Computed values

Task: estimate the r²SCAN+rVV10 shifted to the HSE06 gap result for AlSBr (space group Pca21).
Answer: n_∞ 1.96, high-frequency dielectric constant 3.82, real part of the complex refractive index at 589 nm 2.00, long-wavelength birefringence 0.022, birefringence at 589 nm 0.026 and Abbe number 28

Task: estimate the r²SCAN+rVV10 shifted to the HSE06 gap result for monoclinic Np2CrK2S6 (space group C2/m).
Answer: n_∞ 2.50, high-frequency dielectric constant 6.23, real part of the complex refractive index at 589 nm 2.12, long-wavelength birefringence 0.544, birefringence at 589 nm 0.915 and E_onset (direct absorption, α = 1/μm) 1.46 eV

Task: estimate the r²SCAN shifted to the HSE06 gap result for Na2Rh2GeS6 (space group C2/m).
Answer: n_∞ 2.82, high-frequency dielectric constant 7.95, real part of the complex refractive index at 589 nm 3.16, long-wavelength birefringence 0.517, birefringence at 589 nm 0.730 and Abbe number 5.5

Q: What does r²SCAN+U shifted to the HSE06 gap give for tetragonal FeBiO4 (space group I4_1/a)?
A: The n_∞ is 2.90, the high-frequency dielectric constant is 8.40, the real part of the complex refractive index at 589 nm is 3.24, the long-wavelength birefringence is 0.040, the birefringence at 589 nm is 0.701 and the E_onset (direct absorption, α = 1/μm) is 1.03 eV.